DFT results

HSE06 predicts that the complex formed by Fe replacing Ga and O replacing N in alpha-GaN (charge +1, spin 5/2, about Cs symmetry, nucleus: Ga with 4 N at 1.94 to 1.95 Å, 3.2 Å from the atom with the most spin) has a quadrupole coupling eQVzz/h of ⁶⁹Ga of -3.79 MHz, a field-gradient asymmetry η of 0.73, a net spin on the atom (in its Voronoi cell) of 0.011 electrons, a net s spin on the atom (in its PAW sphere) of 0.002 electrons, a net p spin on the atom (in its PAW sphere) of 0.007 electrons and a net d spin on the atom (in its PAW sphere) of 0.004 electrons.